Computed values

When an Al atom (bonded to 5 O at 1.81 to 2.11 Å; 2.0 Å from the defect's centre; 2.5 Å into the amorphous Al2O3 from the interface) at an O vacancy (charge 0; 1.9 Å into the amorphous Al2O3 from the interface) in a stack of a-Al2O3/a-InGa3Zn2O8 stack is calculated with hybrid DFT (HSE06) (remark: one small model of the interface), the intrinsic-atomic-orbital (IAO) charge of Al (ground state) is 1.21 e.
When the ligand transfer F* + BCl3 → Cl* + BFCl2, which hands Cl to the added Zn atom (originally bonded to 5 F) on ZnF2(110) plus one ZnF2 unit (cell area 1.65 nm²) is calculated with ωB97M-V//r²SCAN+rVV10 (remark: r2SCAN+rVV10 missed its lab check on barriers), the activation barrier (from the adsorbed state) is 0.15 eV, the transition-state energy (relative to the separated reactants) is -1.37 eV and the reverse barrier (from the adsorbed products) is 0.10 eV.